DFT results

Calculations on Fe3AlSi2 (P4/mmm) with MACE-MPA-0 (machine-learned potential) (remark: without LO-TO splitting) yield a highest phonon wavenumber at q = 0 (without LO–TO splitting) of 357 cm^-1.
With HSE06 hybrid DFT, we obtain for Ti substituting for Ga (site 3 of 3) in Ga7AlAs8 (R3) (1 in 14) a calculated gap between the highest occupied and lowest unoccupied levels of 0.568 eV, a total magnetic moment per cell of 1 Bohr magnetons and a maximum local spin moment of 0.890 Bohr magnetons.
With DFT-LDA, we obtain for cadmium incorporated on the aluminum sublattice (Cd_Al) in Sc2Co3Al (R-3m) (on 1 of 4 sublattice sites) a DOS near E_F (about ±0.4 eV) of 1.273 states/eV per atom.
With HSE06 hybrid DFT, we obtain for a film with its surfaces parallel to the (100) planes of TaGa2Al (~11 Å thick ({110} of the parent tetragonal lattice), outermost Al replaced by Sn) a work function Φ of 4.62 eV.
Calculations on Sc3Rh2PdGa3 (P-62m) with r2SCAN meta-GGA yield an atomic volume of 16.8 Å³ per atom.
With DFT (PBEsol), we obtain for W2P3 (C2/m) a DOS near E_F (about ±0.2 eV) of 0.329 states/eV per atom, a G_H of 112.7 GPa, a VRH-averaged elastic modulus E of 274.0 GPa, a VRH Poisson's ratio of 0.215, a longitudinal sound velocity v_l (polycrystalline) of 5.543 km s⁻¹ and an isotropic aggregate V_S of 3.339 km s⁻¹.
With r2SCAN meta-GGA, we obtain for Nb2MoRu (P4/mmm) a unit-cell parameter a of 4.512 Å and a lattice parameter c of 3.181 Å.
With r2SCAN meta-GGA, we obtain for indium on a lattice site (In_Al) (site 1 of 4) in Al (P31m) (on 1 of 54 sublattice sites) (remark: doubtful) a DOS near E_F (about ±0.4 eV) of 0.435 states/eV per atom.